Calculations on oxygen vacancy in low-density amorphous InGaZnO4 (5.24 g/cm³) (averaged over samples) with r2SCAN meta-GGA (remark: a learned potential made the glass; not checked against measurements; the RPA puts such levels lower in energy) yield a trap depth below EC of the (+2/0) level, with the energetically preferred site taken for each charge of -0.22 eV.
With HSE06 (relaxed in HSE06), we obtain for N on O's site in amorphous In-Ga-Zn oxide (In:Ga:Zn = 4:2:3) (at an O site originally bonded to Zn at 1.94 Å, In at 2.12 Å, In at 2.24 Å, In at 2.28 Å) (remark: a learned potential made the glass; not checked against measurements, and a related check on crystals missed; the RPA puts such levels lower in energy; one site in one model) a transition level (+/-) below Ec of 0.82 eV.
With r2SCAN meta-GGA, we obtain for O interstitial in 2:1:2 (In:Ga:Zn) amorphous In-Ga-Zn oxide (peroxide site, distances for charge 0: r(Zn–O_a) = 1.94, 1.95 Å, r(Ga–O_b) = 1.90 Å, r(Zn–O_b) = 2.10 Å) (remark: a learned potential made the glass; not checked against measurements, and a related check on crystals missed; the RPA puts such levels lower in energy; one site in one model) a transition level (0/2-) below Ec of 0.46 eV.
Calculations on the N dopant at the O site of amorphous In-Zn-O with cation ratio In:Zn = 2:1 (O site with Zn–O = 1.98 Å and In–O = 2.12, 2.12, 2.59 Å before defect formation) with r2SCAN meta-GGA (remark: a learned potential made the glass; not checked against measurements, and a related check on crystals missed; the RPA puts such levels lower in energy; one site in one model; in a larger cell the conduction band may take its electrons) yield a transition level (+/-) below Ec of 0.37 eV.
With HSE06 hybrid DFT, we obtain for an O vacancy holding one H in amorphous In-Ga-Zn oxide (In:Ga:Zn = 1:3:6) (mean over sites) (remark: a learned potential made the glass; not checked against measurements; the RPA puts such levels lower in energy; some of its traps are shallow in r2SCAN, and may ionise in a larger cell) a transition level (+/-) below Ec of -0.48 eV and a (+1/-1) charge transition level below the conduction band minimum, after any downhill hop in each charge state of -0.55 eV.
Calculations on missing oxygen atom in amorphous Ga-Zn oxide with an Ga-to-Zn atomic ratio of 5:1 (174-atom supercell, sample 4) with HSE06 (relaxed in HSE06) (remark: a learned potential made the glass; not checked against measurements; the RPA puts such levels lower in energy) yield a trap depth below EC of the (+2/0) level, with the energetically preferred site taken for each charge of 0.71 eV.
With HSE06 hybrid DFT, we obtain for a substitutional chlorine impurity (Cl_O) in amorphous In2O3 (at an O site with original In–O bond lengths of 2.05, 2.11, 2.20 and 2.23 Å) (remark: a learned potential made the glass; not checked against measurements; one site in one model; the ion has left its site, so it's more like an interstitial near a neutral vacancy) a transition level (+/-) below Ec of -0.99 eV.
With HISS, we obtain for a single F-for-O substitution in an amorphous oxide with cation composition In:Ga:Zn = 1:4:1 (site: O, original bonds: O–Ga 1.81 Å, O–Ga 1.91 Å, O–In 2.12 Å) (remark: a learned potential made the glass; not checked against measurements; one site in one model) a transition level (+/-) below Ec of -0.64 eV.
Calculations on interstitial H in amorphous Ga-Zn oxide (Ga:Zn = 2:1) (168-atom sample no. 1) with HSE06 hybrid DFT (remark: a learned potential made the glass; not checked against measurements; the RPA puts such levels lower in energy) yield a conduction band minimum minus the (+1/-1) transition level from the lowest formation energy over sites in each charge state (only the hydride included for -1) of -0.10 eV and a trap depth below EC of the (+1/-1) level, with the energetically preferred site taken for each charge of -0.09 eV.
With r2SCAN meta-GGA, we obtain for the Cl dopant at the O site of amorphous In-Ga-O with cation ratio In:Ga = 3:1 (on a host O site, original nearest neighbours Ga (1.89 Å), Ga (1.98 Å), In (2.15 Å) and In (2.45 Å)) (remark: a learned potential made the glass; not checked against measurements; one site in one model; in a larger cell the conduction band may take its electrons; the ion has left its site, so it's more like an interstitial near a neutral vacancy; includes a lasting rearrangement of the glass) a transition level (+/-) below Ec of -1.74 eV.
With HSE06 hybrid DFT, we obtain for the Pt adatom defect in free-standing monolayer h-BN (remark: the conduction band edge is a weakly bound state; such values missed their lab check) a donor level (+/0) below Ec of 5.69 eV and an acceptor level (0/-) below Ec of 1.41 eV.
With HSE06 (relaxed in HSE06), we obtain for (O2)_i in amorphous In–Ga–Zn–O (In:Ga:Zn = 2:1:3) (site bordering a void, geometry at charge 0: spin-triplet O2, one O without metal bonds, the other with d(O–Zn) = 2.19 Å) (remark: a learned potential made the glass; not checked against measurements, and a related check on crystals missed; one site in one model) a transition level (0/2-) below Ec of 0.72 eV, an acceptor level (0/-) below Ec of 0.91 eV and a double acceptor level (-/2-) below Ec of 0.52 eV.
Calculations on an O vacancy filled by one H in amorphous In-Ga-Zn oxide, In:Ga:Zn atomic ratio 3:1:1 (mean over 4 sites with 2×In + 2×Zn around each) with HSE06 hybrid DFT (remark: a learned potential made the glass; not checked against measurements; the RPA puts such levels lower in energy; leaves out sites that trap nothing; some of its traps are shallow in r2SCAN, and may ionise in a larger cell) yield a transition level (+/-) below Ec of -1.03 eV and a (+1/-1) charge transition level below the conduction band minimum, after any downhill hop in each charge state of -1.12 eV.
Calculations on N on O's site in amorphous In-Ga-Zn oxide (In:Ga:Zn = 1:2:1) (at an O site originally bonded to Ga at 1.88 Å, Ga at 1.93 Å, Ga at 1.98 Å) with r2SCAN meta-GGA (remark: a learned potential made the glass; not checked against measurements, and a related check on crystals missed; the RPA puts such levels lower in energy; one site in one model; includes a lasting rearrangement of the glass) yield a transition level (+/-) below Ec of 0.71 eV.
With r2SCAN meta-GGA, we obtain for (O2)_i in amorphous In–Ga–Zn–O (In:Ga:Zn = 1:3:2) (void-adjacent site where it sits as triplet O2 in charge state 0, neither O bonded to a metal) (remark: a learned potential made the glass; not checked against measurements, and a related check on crystals missed; one site in one model) a transition level (0/2-) below Ec of 0.62 eV, an acceptor level (0/-) below Ec of 0.90 eV and a double acceptor level (-/2-) below Ec of 0.34 eV.
With r2SCAN meta-GGA, we obtain for the N dopant at the O site of amorphous In-Ga-O with cation ratio In:Ga = 2:1 (first shell of the O site before the defect is introduced: Ga at 1.81 Å, In at 2.14 and 2.28 Å) (remark: a learned potential made the glass; not checked against measurements, and a related check on crystals missed; a single hole may be bound too weakly; one site in one model) a donor level (+/0) below Ec of 0.94 eV, an acceptor level (0/-) below Ec of 0.04 eV, a donor level (+/0) above Ev of 0.70 eV and an acceptor level (0/-) above Ev of 1.60 eV.